compound & symmetry & theory & calculated energy band gap [eV] \\
\hline
Y3Ga2Al3N8 & No. 6 & HSE06@PBE & 2.49 \\